DFT results

LiAgGa₂Si₂ [P-3m1], external pressure of 6 GPa by DFT (PBE) => (V − V0)/V0 -10.29 %
ZrVC₂ [C2/m], -1.6% axial strain in the [100] direction by DFT (PBE) => volume 11.0 Å3/atom